Computed values

gas-phase bond fission of NbO2(OH) yielding NbO(OH) + O by r2SCAN-D4//ωB97X-D3(BJ) (remark: not checked against measurements) → ΔE_diss(0 K) 6.85 eV
gas-phase bond fission of PtOCl yielding PtO + Cl by ωB97M-V//ωB97X-D3(BJ) (remark: not checked against measurements; a ground state's spin is unsure; spin-contaminated) → ΔE_diss(0 K) 3.34 eV
gas-phase bond fission of As2H4 yielding AsH2AsH + H, parent molecule: diarsane by CCSD(T)//ωB97X-D3(BJ) (remark: not checked against measurements) → ΔE_diss(0 K) 3.05 eV
gas-phase bond fission of CuFCl yielding CuF + Cl by PBE0-D3(BJ)//ωB97X-D3(BJ) (remark: not checked against measurements) → ΔE_diss(0 K) 3.03 eV